Compound	Symmetry	System	Theory	Remark	ΔE_sub [eV]
Ta₅C₂N₃	Cm	Zr on the Ta site (Zr_Ta) (site 5 of 5), 1/15 substitution	r2SCAN	-	0.32
Cd4Hg3S6Se	P1	P substituting for S (site 6 of 6), 1 in 12	r2SCAN	-	1.95
cubic double perovskite Sr₂AlTaO₆	-	Sb on the Al site (Sb_Al), 1/4 substitution	SG4	-	7.16
SiO₂	P2₁/c	Ge on the Si site (Ge_Si) (site 3 of 4), 1/16 substitution	MACE-MPA-0 (machine-learned potential)	-	3.71
LaNiAuSn₂	Cmme	Bi on the Sn site (Bi_Sn) (5-fold site), 1/12 substitution	SG4	doubtful: it includes the strain energy of another functional's geometry	0.56
Ga₇AlN₆P₂	Cm	C on the P site (C_P) (next to 1 Al and 3 Ga), 1/4 substitution	r2SCAN+SOC	doubtful: it includes the strain energy of another functional's geometry	0.98
AgGa₆	P4/mmm	Sn on the Ga site (Sn_Ga) (12-fold site), 1/24 substitution	PBEsol	-	0.28
Ni₈AgCu₃Sn₄	P4/mmm	As on the Sn site (As_Sn) (next to 4 Ag, 2 Cu and 8 Ni), 1/8 substitution	r2SCAN	-	0.23
ScPt2Si2	P4/nmm	Ta substituting for Sc, 1 in 8	r2SCAN+SOC	doubtful: it includes the strain energy of another functional's geometry	2.44
HgZnTe₂	P2	Ga on the Zn site (Ga_Zn) (site 2 of 2), 1/6 substitution	HSE06	doubtful	1.24
1T-TiSe₂	P3̄m1	Si on the Ti site (Si_Ti), 1/9 substitution	SOGGA	doubtful: it includes the strain energy of another functional's geometry	2.64
MgHg₃Se₂Te₂	Pmm2	Al on the Hg site (Al_Hg) (next to 2 Se and 2 Te), 1/12 substitution	r2SCAN	-	-0.71
Pb₂Sn₄SSe₅	P1	Cl on the Se site (Cl_Se) (site 3 of 5), 1/10 substitution	AM05	doubtful: it includes the strain energy of another functional's geometry	0.04
A15 Nb3Al	Pm-3n	Co substituting for Nb, 1 in 24	AM05	doubtful: it includes the strain energy of another functional's geometry	0.07
TiW₇	P4/mmm	Hf on the Ti site (Hf_Ti), 1/4 substitution	optB88-vdW	doubtful: it includes the strain energy of another functional's geometry	0.44
Ge7S2Te5	Cm	As substituting for Te (site 3 of 5), 1 in 15	HSE06	-	0.61
Li2Ag2TiS4	I-42m	Sb substituting for Ti, 1 in 4	MS0	doubtful: it includes the strain energy of another functional's geometry	5.70
CsB2TaO6	Pmn21	S substituting for O (site 1 of 4), 1 in 24	r2SCAN	-	3.38
Y₂VIr₃	R3̄m	Ta on the vanadium site (Ta_V), 1/4 substitution	r2SCAN+SOC	-	-0.19
GeSi₃	P4̄m2	As on the Ge site (As_Ge) (site 1 of 2), 1/12 substitution	HSE06	-	0.60
TaPd₂	Immm	Na on the Ta site (Na_Ta), 1/9 substitution	r2SCAN+SOC	doubtful: it includes the strain energy of another functional's geometry	2.04
Ta₂AlC MAX phase	-	Ag on the Ta site (Ag_Ta), 1/16 substitution	vdW-DF-cx	doubtful: it includes the strain energy of another functional's geometry	3.26
LaPt₄CuGa₂	R3̄m	Zn on the Ga site (Zn_Ga), 1/8 substitution	LDA	doubtful: it includes the strain energy of another functional's geometry	0.57
SnSi₄C₃Ge₂	P3m1	P on the C site (P_C) (next to 1 Si), 1/9 substitution	LDA	doubtful: it includes the strain energy of another functional's geometry	0.50
Cd₂Zn₂SeTe₃	C2	S on the Te site (S_Te) (site 1 of 2), 1/12 substitution	r2SCAN	-	-0.39
Ti₂Nb₅Mo	I4/mmm	Hf on the Nb site (Hf_Nb) (14-fold site), 1/20 substitution	r2SCAN+SOC	doubtful: it includes the strain energy of another functional's geometry	0.14
La₂Rh₄AgSn₃	C222	As on the Sn site (As_Sn) (8-fold site), 1/9 substitution	r2SCAN	-	-0.43
Cd3Zn4Se7	R3	Hg substituting for Cd, 1 in 6	SevenNet-l3i5 (machine-learned potential)	-	0.89
FeNiGa2	P4/mmm	Ru substituting for Fe, 1 in 8	r2SCAN	doubtful: the cells may be in different spin or electronic states, so their differences needn't come from the stated change	-2.34
Ca₄SeTe₃	Cmmm	I on the Se site (I_Se), 1/4 substitution	r2SCAN	-	1.61
Ti₂WAl	Fm3̄m	Hf on the Ti site (Hf_Ti), 1/16 substitution	r2SCAN+SOC	-	0.39
KCdCl₃	Imma	S on the Cl site (S_Cl) (4-fold site), 1/18 substitution	r2SCAN	-	2.83